Relaxed structures from a DFT study of AlH(CH3)2 adsorbed on Al/Sc-terminated Al3Sc(111) precovered with 2.5 (MeCp) per nm²

They can include metastable forms and reference structures, such as a clean host or a free molecule. Learned potentials proposed many of the starting structures, and made any amorphous part.

A slab (Al85C32H42Sc28), relaxed in rev-vdW-DF2 with the first 56 atoms held:
187
Lattice="15.3199 0 0 -7.66 13.2674 0 0 0 27.5" pbc="T T F"
Sc 0 0 6
Al 7.66 0 6
Al 2.736 0.948 6
Al 10.396 0.948 6
Sc 5.471 1.895 6
Al 13.131 1.895 6
Al 0.547 2.843 6
Al 8.207 2.843 6
Al 3.283 3.791 6
Sc 10.943 3.791 6
Al -1.641 4.738 6
Al 6.019 4.738 6
Sc 1.094 5.686 6
Al 8.754 5.686 6
Al -3.83 6.634 6
Al 3.83 6.634 6
Al -1.094 7.581 6
Sc 6.566 7.581 6
Al 1.641 8.529 6
Al 9.301 8.529 6
Sc -3.283 9.477 6
Al 4.377 9.477 6
Al -0.547 10.424 6
Al 7.113 10.424 6
Al -5.471 11.372 6
Sc 2.189 11.372 6
Al -2.736 12.32 6
Al 4.924 12.32 6
Al 6.019 0.316 8.364
Al 13.678 0.316 8.364
Al 1.094 1.264 8.364
Sc 8.754 1.264 8.364
Al 3.83 2.211 8.364
Al 11.49 2.211 8.364
Sc -1.094 3.159 8.364
Al 6.566 3.159 8.364
Al 1.641 4.107 8.364
Al 9.301 4.107 8.364
Sc 4.377 5.054 8.364
Al 12.037 5.054 8.364
Al -0.547 6.002 8.364
Al 7.113 6.002 8.364
Al 2.189 6.95 8.364
Sc 9.848 6.95 8.364
Al -2.736 7.897 8.364
Al 4.924 7.897 8.364
Sc 0 8.845 8.364
Al 7.66 8.845 8.364
Al -4.924 9.793 8.364
Al 2.736 9.793 8.364
Al -2.189 10.74 8.364
Sc 5.471 10.74 8.364
Al 0.547 11.688 8.364
Al 8.207 11.688 8.364
Sc -4.377 12.636 8.364
Al 3.283 12.636 8.364
Al 4.361 0.587 10.743
Sc 12.072 0.645 10.694
Al 7.138 1.577 10.724
Sc 2.205 2.512 10.694
Al 4.897 3.51 10.745
Al 12.619 3.489 10.739
Al 10.381 5.363 10.732
Sc -2.221 6.326 10.686
Sc 3.297 8.234 10.707
Sc 8.763 10.112 10.713
Sc -1.073 12.001 10.72
Al -0.518 1.607 10.843
Al 9.828 2.501 10.784
Sc 7.651 4.437 10.78
Al 0.009 4.468 10.769
Al 2.684 5.356 10.779
Al 0.551 7.238 10.8
Al 8.146 7.273 10.757
Al -4.393 8.229 10.837
Al -1.661 9.145 10.802
Al 6.035 9.16 10.831
Al -3.818 11.047 10.836
Al 3.823 11.08 10.799
Al 6.583 12 10.848
Al 1.664 12.937 10.813
Al -6.039 12.963 10.793
Al 5.448 6.326 10.861
Al 1.097 10.091 10.854
Sc 5.464 1.893 13.023
Al 11.415 6.571 13.023
Al 4.404 9.578 13.047
Al 7.648 0.1 13.113
Al 2.824 0.931 13.07
Al 10.424 0.964 13.118
Al 13.138 2.011 13.076
Al 0.574 3.087 13.059
Sc 10.966 3.777 13.114
Al 5.908 4.651 13.101
Al -1.585 4.769 13.144
Al 3.585 6.525 13.079
Al -1.046 7.569 13.119
Al 1.574 8.403 13.107
Al 9.153 8.439 13.064
Al -0.637 10.323 13.073
Al -5.476 11.475 13.087
Al 4.941 12.286 13.097
Al 8.227 2.776 13.192
Al 7.094 10.437 13.173
Al -2.728 12.346 13.182
Al 3.228 3.816 13.259
Al 8.786 5.716 13.302
Sc 0.018 0.127 13.584
Sc 6.382 7.526 13.637
Sc -3.395 9.442 13.597
Sc 2.124 11.376 13.562
Sc 0.956 5.757 14.387
H 8.745 5.484 15.05
H 11.998 4.005 15.199
Al 9.186 3.865 15.444
H 4.041 6.019 15.429
C 4.942 6.62 15.518
H 9.431 8.432 15.487
C -4.87 8.813 15.535
C 14.398 1.284 15.626
C 0.46 1.641 15.599
H 13.564 1.985 15.636
H 0.862 2.649 15.561
H -3.65 6.936 15.648
H -0.143 10.268 15.603
C 0.824 10.764 15.624
H 6.498 5.035 15.74
C 6.246 6.091 15.705
C -3.691 8.023 15.65
C 5.005 8.025 15.737
H 2.237 9.044 15.747
C 2.085 10.119 15.716
C 1.041 12.164 15.75
H 4.159 8.703 15.767
C -4.511 10.168 15.787
H -4.402 12.95 15.815
H 0.27 12.93 15.839
C 1.239 0.486 15.864
H 11.644 0.643 15.855
C 11.137 3.99 15.905
H -5.208 10.993 15.888
C 3.074 11.121 15.9
C 2.434 12.388 15.939
C 6.667 13.156 15.873
H 3.171 1.433 16.01
C -2.623 8.899 15.98
H -2.174 12.194 15.962
H 5.758 12.58 16.02
C 7.994 12.665 15.989
C 7.099 7.168 16.065
C 6.334 8.357 16.111
C -3.123 10.223 16.093
H 6.449 10.503 16.05
H 4.132 10.946 16.085
H 10.013 1.244 16.194
H -1.612 8.592 16.224
C 2.677 0.489 16.279
H 3.235 3.781 16.32
H -1.568 6.216 16.253
H 0.312 8.177 16.325
H 8.268 11.653 16.258
C 10.704 0.412 16.378
C -0.497 6.089 16.382
C 0.482 7.11 16.417
H 8.141 7.076 16.36
H 11.238 4.923 16.487
H 7.033 2.986 16.649
H 11.343 3.153 16.593
C 0.163 4.851 16.596
C 1.741 6.501 16.647
H -0.335 3.89 16.689
C 6.776 9.662 16.676
C -2.391 11.391 16.688
C 1.553 5.098 16.775
H 2.682 7.023 16.804
H 7.87 9.7 16.77
C 8.048 3.275 16.964
H -1.438 11.071 17.129
C 2.61 4.106 17.171
H 2.747 0.37 17.375
H 10.919 0.387 17.462
H 8.497 2.402 17.465
H -2.993 11.839 17.494
H 2.158 3.206 17.613
H 7.955 4.075 17.717
H 6.352 9.807 17.685
H 3.289 4.546 17.918

A slab (Al85C32H42Sc28), relaxed in rev-vdW-DF2 with the first 56 atoms held:
187
Lattice="15.3199 0 0 -7.66 13.2674 0 0 0 27.5" pbc="T T F"
Sc 0 0 6
Al 7.66 0 6
Al 2.736 0.948 6
Al 10.396 0.948 6
Sc 5.471 1.895 6
Al 13.131 1.895 6
Al 0.547 2.843 6
Al 8.207 2.843 6
Al 3.283 3.791 6
Sc 10.943 3.791 6
Al -1.641 4.738 6
Al 6.019 4.738 6
Sc 1.094 5.686 6
Al 8.754 5.686 6
Al -3.83 6.634 6
Al 3.83 6.634 6
Al -1.094 7.581 6
Sc 6.566 7.581 6
Al 1.641 8.529 6
Al 9.301 8.529 6
Sc -3.283 9.477 6
Al 4.377 9.477 6
Al -0.547 10.424 6
Al 7.113 10.424 6
Al -5.471 11.372 6
Sc 2.189 11.372 6
Al -2.736 12.32 6
Al 4.924 12.32 6
Al 6.019 0.316 8.364
Al 13.678 0.316 8.364
Al 1.094 1.264 8.364
Sc 8.754 1.264 8.364
Al 3.83 2.211 8.364
Al 11.49 2.211 8.364
Sc -1.094 3.159 8.364
Al 6.566 3.159 8.364
Al 1.641 4.107 8.364
Al 9.301 4.107 8.364
Sc 4.377 5.054 8.364
Al 12.037 5.054 8.364
Al -0.547 6.002 8.364
Al 7.113 6.002 8.364
Al 2.189 6.95 8.364
Sc 9.848 6.95 8.364
Al -2.736 7.897 8.364
Al 4.924 7.897 8.364
Sc 0 8.845 8.364
Al 7.66 8.845 8.364
Al -4.924 9.793 8.364
Al 2.736 9.793 8.364
Al -2.189 10.74 8.364
Sc 5.471 10.74 8.364
Al 0.547 11.688 8.364
Al 8.207 11.688 8.364
Sc -4.377 12.636 8.364
Al 3.283 12.636 8.364
Sc 12.031 0.639 10.678
Al 7.127 1.569 10.727
Sc 2.221 2.538 10.688
Sc 7.649 4.411 10.687
Sc -2.174 6.305 10.745
Sc 3.303 8.245 10.735
Sc 8.778 10.104 10.694
Al 4.338 0.58 10.78
Al -0.524 1.552 10.751
Al 9.859 2.539 10.804
Al 12.565 3.445 10.788
Al 4.913 3.518 10.752
Al 0.036 4.409 10.815
Al 10.385 5.335 10.793
Al 2.722 5.383 10.797
Al 5.473 6.326 10.834
Al 0.562 7.273 10.829
Al 8.159 7.25 10.773
Al -4.369 8.22 10.817
Al -1.668 9.171 10.791
Al 1.085 10.096 10.784
Al 3.874 11.096 10.752
Sc -1.092 11.992 10.771
Al 6.588 12.04 10.827
Al -6.038 12.978 10.831
Al 1.631 12.968 10.774
Al 6.06 9.177 10.854
Al -3.833 11.048 10.852
Sc 5.46 1.892 13.039
Al -1.625 4.582 13.004
Al 11.404 6.573 13.03
Al 9.208 8.429 12.982
Al 10.377 0.919 13.071
Al 13.301 1.783 13.071
Al 0.532 2.634 13.065
Al 8.16 2.8 13.08
Al 3.355 3.776 13.118
Al 8.729 5.711 13.112
Al 3.807 6.555 13.085
Al -1.068 7.7 13.085
Al 1.621 8.609 13.13
Al 4.431 9.631 13.055
Al 7.176 10.627 13.144
Al -5.555 11.53 13.142
Al 7.696 0.073 13.161
Al 5.989 4.699 13.167
Sc 2.229 11.412 13.152
Al -2.788 12.36 13.173
Al 5.018 12.38 13.239
Al 2.72 0.955 13.285
Al -0.548 10.442 13.408
Sc 1.04 5.681 13.508
Sc 10.942 3.737 13.587
Sc -3.401 9.423 13.583
Sc 6.473 7.594 13.664
Sc 0.032 0.02 14.53
H -0.527 10.822 15.173
H 3.088 10.817 15.237
H 9.715 7.787 15.414
H -0.764 3.905 15.514
C -0.001 4.674 15.55
C -4.756 8.459 15.511
Al 0.577 12.139 15.466
H 1.881 3.463 15.62
C 1.399 4.437 15.617
C -4.815 9.871 15.638
H 5.365 9.943 15.578
H -5.718 10.474 15.595
H 12.93 2.321 15.691
C 10.698 2.386 15.737
C 12.019 2.909 15.706
C -0.209 6.073 15.71
C -3.41 8.064 15.73
C 5.769 8.936 15.653
H 10.431 1.332 15.794
H 7.765 4.196 15.796
C 11.931 4.321 15.817
C 2.037 5.689 15.837
H -1.164 6.58 15.807
H -3.067 7.037 15.801
H 3.917 7.709 15.782
C 5.001 7.746 15.777
C 7.134 8.59 15.843
H 7.893 2.431 15.925
C 9.788 3.472 15.892
H 5.067 4.639 15.87
C 10.559 4.663 15.924
H -2.555 5.003 15.926
C 1.046 6.7 15.921
H 7.962 9.286 15.913
C 2.39 11.38 15.893
H 3.095 5.819 16.017
H 0.474 8.78 15.974
C -2.654 9.231 16.015
C -3.52 10.356 15.979
H -3.862 12.487 15.988
H 10.166 5.66 16.111
C 5.872 6.669 16.105
C 7.189 7.192 16.106
H 2.206 8.514 16.187
H 2.904 1.503 16.295
C 8.342 3.379 16.251
H -1.607 9.257 16.301
H -2.176 12.011 16.297
H 2.98 12.203 16.332
H 8.078 6.628 16.383
C 1.217 8.1 16.415
H 12.963 0.262 16.543
C -3.222 11.734 16.471
C 14.043 0.155 16.611
C 5.45 5.331 16.641
C -0.324 1.208 16.712
H 2.159 10.675 16.711
H 6.652 11.205 16.665
C 7.09 12.198 16.666
C 0.971 0.641 16.85
H -0.54 2.271 16.78
C -6.849 12.5 16.801
H 6.77 0.539 16.9
H -6.05 11.784 16.964
H 6.287 4.836 17.145
C -0.017 13.158 17.064
C 2.245 1.369 17.171
H 8.221 3.443 17.348
H 8.473 0.524 17.419
H 4.655 5.463 17.392
H 1.091 8.127 17.512
H 2.03 2.366 17.583
H -3.398 11.791 17.561
H 2.822 0.813 17.925
H -0.263 12.46 17.881

A slab (Al85C32H42Sc28), relaxed in rev-vdW-DF2 with the first 56 atoms held:
187
Lattice="15.3199 0 0 -7.66 13.2674 0 0 0 27.5" pbc="T T F"
Sc 0 0 6
Al 7.66 0 6
Al 2.736 0.948 6
Al 10.396 0.948 6
Sc 5.471 1.895 6
Al 13.131 1.895 6
Al 0.547 2.843 6
Al 8.207 2.843 6
Al 3.283 3.791 6
Sc 10.943 3.791 6
Al -1.641 4.738 6
Al 6.019 4.738 6
Sc 1.094 5.686 6
Al 8.754 5.686 6
Al -3.83 6.634 6
Al 3.83 6.634 6
Al -1.094 7.581 6
Sc 6.566 7.581 6
Al 1.641 8.529 6
Al 9.301 8.529 6
Sc -3.283 9.477 6
Al 4.377 9.477 6
Al -0.547 10.424 6
Al 7.113 10.424 6
Al -5.471 11.372 6
Sc 2.189 11.372 6
Al -2.736 12.32 6
Al 4.924 12.32 6
Al 6.019 0.316 8.364
Al 13.678 0.316 8.364
Al 1.094 1.264 8.364
Sc 8.754 1.264 8.364
Al 3.83 2.211 8.364
Al 11.49 2.211 8.364
Sc -1.094 3.159 8.364
Al 6.566 3.159 8.364
Al 1.641 4.107 8.364
Al 9.301 4.107 8.364
Sc 4.377 5.054 8.364
Al 12.037 5.054 8.364
Al -0.547 6.002 8.364
Al 7.113 6.002 8.364
Al 2.189 6.95 8.364
Sc 9.848 6.95 8.364
Al -2.736 7.897 8.364
Al 4.924 7.897 8.364
Sc 0 8.845 8.364
Al 7.66 8.845 8.364
Al -4.924 9.793 8.364
Al 2.736 9.793 8.364
Al -2.189 10.74 8.364
Sc 5.471 10.74 8.364
Al 0.547 11.688 8.364
Al 8.207 11.688 8.364
Sc -4.377 12.636 8.364
Al 3.283 12.636 8.364
Sc 2.205 2.515 10.715
Sc 7.64 4.423 10.698
Sc -2.204 6.332 10.696
Al 0.564 7.23 10.738
Al 8.253 7.249 10.747
Sc 3.306 8.242 10.707
Al 6.03 9.166 10.711
Sc 8.75 10.101 10.715
Sc -1.082 11.983 10.694
Al -6.008 12.927 10.724
Al 4.395 0.629 10.817
Sc 12.064 0.666 10.773
Al -0.519 1.634 10.75
Al 7.093 1.575 10.812
Al 9.838 2.519 10.84
Al 4.903 3.476 10.841
Al 10.391 5.323 10.773
Al 2.709 5.405 10.798
Al 5.416 6.281 10.76
Al -4.378 8.214 10.827
Al -1.652 9.142 10.822
Al 1.113 10.09 10.83
Al -3.826 11.024 10.793
Al 3.826 11.076 10.833
Al 6.532 11.97 10.797
Al 1.65 12.912 10.786
Al 12.601 3.51 10.854
Al 0.028 4.446 10.862
Al 2.698 0.848 13.027
Al 11.393 6.543 13.028
Sc 6.564 7.572 13.018
Al 7.678 0.014 13.107
Al 10.296 0.866 13.062
Al 13.307 1.967 13.105
Al 8.135 2.79 13.097
Al 3.145 3.973 13.106
Al 5.971 4.801 13.141
Al -0.931 7.495 13.079
Al 1.602 8.324 13.056
Al 9.239 8.457 13.134
Al 4.528 9.476 13.059
Al -0.524 10.347 13.07
Al -5.452 11.406 13.117
Al -2.771 12.246 13.059
Sc -7.635 13.263 13.104
Al -1.502 4.813 13.184
Al 8.728 5.712 13.151
Al 7.133 10.393 13.225
Al 0.578 2.915 13.271
Al 3.794 6.64 13.269
Al 5.013 12.364 13.255
Sc 5.363 1.912 13.537
Sc 10.927 3.705 13.527
Sc -3.299 9.404 13.567
Sc 2.228 11.27 13.57
Sc 1.094 5.695 14.521
H -7.33 13.226 15.084
H 2.32 8.6 15.429
H 3.131 0.451 15.463
C 3.991 1.118 15.481
H 10.72 1.094 15.508
C 10.841 2.174 15.504
H 2.986 3.096 15.509
H -3.443 6.835 15.522
C 2.336 9.682 15.509
H 13.071 2.41 15.601
C 3.917 2.537 15.552
C 12.085 2.867 15.561
C -3.372 7.918 15.569
H -1.166 8.247 15.648
H 4.532 10.087 15.601
C 3.514 10.47 15.585
C 5.34 0.743 15.74
C -2.167 8.663 15.658
Al 6.735 12.29 15.72
H 8.307 0.431 15.822
C 9.809 3.123 15.759
C 11.801 4.233 15.849
H 9.198 6.209 15.817
C -4.46 8.818 15.779
C 1.226 10.53 15.788
H -1.94 12.998 15.839
H 8.754 2.9 15.886
C 5.203 3.05 15.89
H 4.92 5.203 15.87
H 9.816 8.538 15.902
H 7.958 9.887 15.908
C -2.517 10.017 15.915
H 0.196 10.207 15.917
H -5.465 11.656 15.922
C 3.122 11.802 15.898
C 6.073 1.935 15.981
C 10.397 4.388 16.015
C -3.929 10.109 16.035
H -2.766 4.987 16.057
H -1.825 10.83 16.123
C 1.713 11.833 16.063
H 6.587 4.683 16.199
H 3.806 12.607 16.15
H 7.108 1.986 16.302
H 0.302 2.593 16.267
C 5.528 4.433 16.367
C 7.249 10.505 16.479
C 9.667 5.568 16.585
C 0.81 6.974 16.629
H 0.552 8.027 16.62
C -4.682 11.273 16.597
C 0.922 12.978 16.608
C -0.101 5.887 16.711
C 2.122 6.445 16.669
H 3.052 7.011 16.67
H 6.358 9.882 16.667
C 0.639 4.679 16.819
C 2.013 5.037 16.78
H -1.183 5.978 16.764
H -4.001 12.096 16.843
H 2.843 4.357 16.93
H 12.892 0.851 17.053
C 0.095 3.306 17.084
H -0.007 12.624 17.078
C 13.561 0.001 17.244
H -0.992 3.335 17.236
H 8.86 5.221 17.249
H 10.341 6.201 17.178
H 9.159 0.255 17.371
H 5.337 4.505 17.454
H 7.699 10.707 17.468
H -5.189 10.968 17.527
H 14.411 0.394 17.832
H 5.368 12.559 17.899
H 0.545 2.888 17.999

A slab (Al85C32H42Sc28), relaxed in rev-vdW-DF2 with the first 56 atoms held:
187
Lattice="15.3199 0 0 -7.66 13.2674 0 0 0 27.5" pbc="T T F"
Sc 0 0 6
Al 7.66 0 6
Al 2.736 0.948 6
Al 10.396 0.948 6
Sc 5.471 1.895 6
Al 13.131 1.895 6
Al 0.547 2.843 6
Al 8.207 2.843 6
Al 3.283 3.791 6
Sc 10.943 3.791 6
Al -1.641 4.738 6
Al 6.019 4.738 6
Sc 1.094 5.686 6
Al 8.754 5.686 6
Al -3.83 6.634 6
Al 3.83 6.634 6
Al -1.094 7.581 6
Sc 6.566 7.581 6
Al 1.641 8.529 6
Al 9.301 8.529 6
Sc -3.283 9.477 6
Al 4.377 9.477 6
Al -0.547 10.424 6
Al 7.113 10.424 6
Al -5.471 11.372 6
Sc 2.189 11.372 6
Al -2.736 12.32 6
Al 4.924 12.32 6
Al 6.019 0.316 8.364
Al 13.678 0.316 8.364
Al 1.094 1.264 8.364
Sc 8.754 1.264 8.364
Al 3.83 2.211 8.364
Al 11.49 2.211 8.364
Sc -1.094 3.159 8.364
Al 6.566 3.159 8.364
Al 1.641 4.107 8.364
Al 9.301 4.107 8.364
Sc 4.377 5.054 8.364
Al 12.037 5.054 8.364
Al -0.547 6.002 8.364
Al 7.113 6.002 8.364
Al 2.189 6.95 8.364
Sc 9.848 6.95 8.364
Al -2.736 7.897 8.364
Al 4.924 7.897 8.364
Sc 0 8.845 8.364
Al 7.66 8.845 8.364
Al -4.924 9.793 8.364
Al 2.736 9.793 8.364
Al -2.189 10.74 8.364
Sc 5.471 10.74 8.364
Al 0.547 11.688 8.364
Al 8.207 11.688 8.364
Sc -4.377 12.636 8.364
Al 3.283 12.636 8.364
Al -0.519 1.629 10.747
Sc 2.198 2.514 10.705
Sc 7.635 4.417 10.713
Sc -2.206 6.33 10.681
Al 5.423 6.299 10.737
Al 0.562 7.231 10.739
Al 8.264 7.248 10.749
Sc 3.309 8.244 10.71
Al 6.035 9.172 10.71
Sc 8.758 10.103 10.717
Sc -1.082 11.98 10.703
Al -5.991 12.934 10.739
Al 4.398 0.641 10.813
Sc 12.065 0.661 10.768
Al 7.103 1.565 10.831
Al 9.85 2.518 10.837
Al 4.896 3.476 10.839
Al 12.595 3.506 10.847
Al 0.033 4.447 10.846
Al 10.389 5.331 10.786
Al 2.708 5.407 10.786
Al -4.375 8.216 10.823
Al -1.648 9.143 10.821
Al 1.124 10.094 10.825
Al -3.821 11.043 10.812
Al 3.828 11.077 10.846
Al 6.536 11.972 10.801
Al 1.649 12.913 10.804
Al 11.406 6.562 13.038
Sc 6.572 7.578 13.009
Al 10.31 0.847 13.084
Al 2.722 0.88 13.068
Al 13.301 1.952 13.097
Al 8.194 2.781 13.089
Al 3.124 3.974 13.084
Al -1.524 4.797 13.127
Al 5.94 4.842 13.078
Al -0.956 7.493 13.07
Al 1.593 8.312 13.061
Al 9.258 8.454 13.142
Al 4.537 9.475 13.064
Al -0.492 10.345 13.057
Al -5.445 11.425 13.115
Al -2.763 12.335 13.081
Sc -7.628 13.265 13.108
Al 8.745 5.71 13.162
Al 3.789 6.636 13.244
Al 7.144 10.395 13.226
Al 0.028 13.266 13.158
Al 0.567 2.889 13.264
Al 5.012 12.362 13.27
Sc -3.277 9.444 13.531
Sc 5.409 1.979 13.558
Sc 10.952 3.706 13.55
Sc 2.241 11.238 13.631
Sc 1.022 5.647 14.44
H -7.331 13.217 15.085
H 2.502 8.491 15.418
H 10.805 1.098 15.53
C 10.938 2.177 15.536
C 12.191 2.855 15.537
C 2.453 9.573 15.527
C 4.019 1.766 15.639
H 13.17 2.38 15.562
C 4.398 3.139 15.608
H 3.723 3.989 15.593
H -3.319 7.009 15.621
C -3.27 8.094 15.633
H 4.62 10.107 15.614
C 3.581 10.429 15.623
H 2.994 1.394 15.668
H 7.512 4.575 15.698
H -1.072 8.475 15.654
C -2.083 8.87 15.653
Al 6.718 12.317 15.734
C 5.204 1.006 15.847
C 9.928 3.136 15.829
C 5.801 3.237 15.818
C 11.934 4.225 15.83
C -4.374 8.981 15.789
C -2.459 10.235 15.8
C 1.294 10.346 15.819
C 6.291 1.91 15.936
H 9.344 6.225 15.91
H 9.906 8.691 15.929
H 7.79 9.821 15.933
H 0.283 9.967 15.93
C -3.875 10.303 15.923
H -1.771 11.068 15.936
H -4.361 12.413 15.86
H 8.878 2.916 15.996
H -2.625 4.976 16.011
H 5.966 5.385 15.977
C 3.112 11.726 15.971
H -2.401 13.2 15.997
C 10.541 4.396 16.053
C 1.704 11.668 16.123
H 7.314 1.638 16.166
C 6.542 4.479 16.207
H 3.976 6.591 16.24
H -5.739 11.351 16.167
H 3.744 12.569 16.233
H -0.157 12.742 16.278
H -0.597 3.762 16.416
C -4.67 11.49 16.365
C 0.066 4.619 16.495
C -0.306 5.984 16.513
H -1.313 6.386 16.47
C 7.203 10.535 16.531
C 9.882 5.606 16.649
H 8.951 0.447 16.653
H 2.047 3.635 16.747
C 1.474 4.554 16.656
C 0.872 6.756 16.678
C 0.84 12.717 16.739
C 1.984 5.876 16.785
H 0.912 7.835 16.807
H 6.29 10.008 16.858
H 12.826 0.85 17.054
H 10.623 6.248 17.144
C 3.39 6.28 17.124
C 13.567 0.065 17.247
H 6.735 4.47 17.295
H 9.151 5.299 17.411
H 7.774 10.749 17.454
H -4.547 11.642 17.452
H 3.931 5.452 17.603
H 14.414 0.555 17.764
H 3.388 7.131 17.823
H 0.704 12.511 17.815
H 5.465 12.624 17.968

A slab (Al85C32H42Sc28), relaxed in rev-vdW-DF2 with the first 56 atoms held:
187
Lattice="15.3199 0 0 -7.66 13.2674 0 0 0 27.5" pbc="T T F"
Sc 0 0 6
Al 7.66 0 6
Al 2.736 0.948 6
Al 10.396 0.948 6
Sc 5.471 1.895 6
Al 13.131 1.895 6
Al 0.547 2.843 6
Al 8.207 2.843 6
Al 3.283 3.791 6
Sc 10.943 3.791 6
Al -1.641 4.738 6
Al 6.019 4.738 6
Sc 1.094 5.686 6
Al 8.754 5.686 6
Al -3.83 6.634 6
Al 3.83 6.634 6
Al -1.094 7.581 6
Sc 6.566 7.581 6
Al 1.641 8.529 6
Al 9.301 8.529 6
Sc -3.283 9.477 6
Al 4.377 9.477 6
Al -0.547 10.424 6
Al 7.113 10.424 6
Al -5.471 11.372 6
Sc 2.189 11.372 6
Al -2.736 12.32 6
Al 4.924 12.32 6
Al 6.019 0.316 8.364
Al 13.678 0.316 8.364
Al 1.094 1.264 8.364
Sc 8.754 1.264 8.364
Al 3.83 2.211 8.364
Al 11.49 2.211 8.364
Sc -1.094 3.159 8.364
Al 6.566 3.159 8.364
Al 1.641 4.107 8.364
Al 9.301 4.107 8.364
Sc 4.377 5.054 8.364
Al 12.037 5.054 8.364
Al -0.547 6.002 8.364
Al 7.113 6.002 8.364
Al 2.189 6.95 8.364
Sc 9.848 6.95 8.364
Al -2.736 7.897 8.364
Al 4.924 7.897 8.364
Sc 0 8.845 8.364
Al 7.66 8.845 8.364
Al -4.924 9.793 8.364
Al 2.736 9.793 8.364
Al -2.189 10.74 8.364
Sc 5.471 10.74 8.364
Al 0.547 11.688 8.364
Al 8.207 11.688 8.364
Sc -4.377 12.636 8.364
Al 3.283 12.636 8.364
Sc 12.041 0.632 10.717
Sc 2.206 2.502 10.728
Sc 7.682 4.447 10.739
Sc -2.18 6.316 10.687
Al 8.253 7.288 10.737
Sc 3.27 8.221 10.725
Al 5.994 9.192 10.735
Sc 8.732 10.107 10.688
Al 3.858 11.048 10.75
Sc -1.072 12.021 10.691
Al 4.406 0.611 10.833
Al -0.544 1.571 10.828
Al 7.1 1.589 10.806
Al 9.859 2.539 10.83
Al 4.941 3.467 10.832
Al 12.568 3.486 10.799
Al 0.029 4.447 10.808
Al 2.727 5.383 10.824
Al 10.421 5.394 10.846
Al 5.433 6.28 10.767
Al -4.362 8.261 10.796
Al -1.67 9.187 10.834
Al 1.047 10.079 10.767
Al -3.829 11.027 10.774
Al 6.568 12.016 10.818
Al -6.042 12.913 10.801
Al 1.636 12.998 10.756
Al 0.533 7.27 10.864
Al 2.731 0.799 13.026
Al -1.616 4.702 13.045
Sc 6.564 7.604 13.019
Sc 2.177 11.374 13.04
Al 13.128 1.984 13.092
Al 8.186 2.761 13.085
Al 0.507 2.879 13.061
Al 3.318 3.868 13.1
Al 8.748 5.851 13.096
Al -3.803 6.84 13.085
Al -1.188 7.717 13.149
Al 1.582 8.623 13.145
Al 7.045 10.374 13.086
Al -5.374 11.287 13.129
Al -2.776 12.124 13.073
Al 4.859 12.244 13.149
Al 0.078 13.263 13.127
Al 10.377 0.917 13.175
Al 6.016 4.794 13.179
Al 3.901 6.624 13.16
Al 9.316 8.56 13.248
Al 4.372 9.489 13.24
Al -0.578 10.432 13.256
Sc 5.427 1.866 13.571
Sc 10.885 3.851 13.554
Sc 7.621 13.23 13.579
Sc 1.101 5.745 13.679
Sc -3.296 9.481 14.412
C 9.96 5.095 15.53
H 9.331 5.986 15.52
H 3.508 0.171 15.557
C 4.33 0.879 15.6
C 5.711 0.542 15.665
H 8.455 3.466 15.749
C 9.498 3.759 15.693
C 11.378 5.078 15.676
H -3.302 5.954 15.712
H -1.529 12.805 15.655
C 0.748 0.792 15.796
C 14.677 1.067 15.754
H -1.099 2.05 15.813
C 4.218 2.283 15.786
H -1.236 5.47 15.826
C -0.167 5.659 15.818
C 6.331 13.091 15.787
H 1.545 1.525 15.879
C 6.433 1.74 15.92
H 3.286 2.831 15.895
H 0.71 3.586 15.86
C 11.769 3.741 15.947
C 0.856 4.662 15.941
C 0.466 6.927 15.851
H -0.035 7.889 15.895
H 7.657 9.892 15.9
C 7.288 12.041 15.897
C -6.748 12.649 15.872
H 5.254 12.95 15.872
H 9.807 0.898 15.985
C 5.517 2.821 16.017
C 10.611 2.92 15.979
H 5.24 4.977 15.994
C 2.111 5.345 16.003
C 1.869 6.74 15.997
H 2.599 8.778 15.954
H 5.947 10.353 16.024
H -5.805 12.129 16.012
H 7.499 1.781 16.122
H 3.878 7.545 16.064
H -0.147 10.15 16.149
H 12.77 3.425 16.232
H 3.082 4.888 16.168
C 6.967 10.639 16.322
C 2.855 7.797 16.385
H 11.511 1.029 16.482
C 10.534 1.527 16.522
C 5.791 4.198 16.544
H 6.855 4.463 16.499
H 10.576 7.577 16.48
C -4.1 8.451 16.511
C -4.535 9.796 16.522
H -5.57 10.12 16.497
C -2.684 8.45 16.613
C -3.387 10.624 16.633
H -2.054 7.569 16.704
C -2.234 9.796 16.708
H -3.382 11.707 16.732
C -0.834 10.253 17.007
H -0.825 11.311 17.304
H 7.029 10.569 17.422
H 2.864 7.905 17.483
H 10.227 1.562 17.581
H 5.482 4.254 17.603
H -0.41 9.67 17.841
H -0.995 3.543 18.004
H 2.068 2.362 18.173
Al 0.363 4.353 18.334
H 2.895 3.849 18.703
C 1.958 3.273 18.783
H -0.704 6.695 18.795
H 1.07 6.8 18.881
C 0.204 6.159 19.113
H 1.885 2.935 19.832
H 0.159 6.079 20.213
